Simulation summary

gaseous Ru(acac)2, name: bis(acetylacetonato)ruthenium | binary-encounter-Bethe (BEB) theory on G0W0 levels//ωB97X-D3(BJ) (remark: not checked against measurements) | electron-impact ionization rate constant (Maxwellian EEDF, T_e = 2 eV): 1.8e-15 m³/s | electron-impact ionization rate constant (Maxwellian EEDF, T_e = 3 eV): 1.1e-14 m³/s | electron-impact ionization rate constant (Maxwellian EEDF, T_e = 5 eV): 5.9e-14 m³/s | electron-impact ionization rate constant (Maxwellian EEDF, T_e = 10 eV): 2.8e-13 m³/s